First-principles data

| Crystal | System | Method | Remark | Result |
|---|---|---|---|---|
| H interstitial in amorphous In-Ga-Sn-O (In:Ga:Sn = 4:1:1) | mean over samples | HSE06 (relaxed in HSE06) | a learned potential made the glass; not checked against measurements; the RPA puts such levels lower in energy | energy below the CB edge at which the formation energies of the most stable +1 site and the most stable -1 site cross (hydride only for charge -1) -1.29 eV |
| freestanding ZrO2 membrane with (001) faces and 6 cation layers, derived from the polar oIII polymorph (Pca2_1) | polar axis c, with 2 H2O taken up on each face per 27 Å² cell, faces named by its polarization as cut | r2SCAN on r2SCAN+rVV10 geometries | the same calculation in r2SCAN+rVV10 missed its lab check; the film left that phase as it relaxed, and what it became depends on the search; rough, as the bare film leaves this phase | E_ads per H2O on the clean slab (negative if exothermic) -1.357 eV |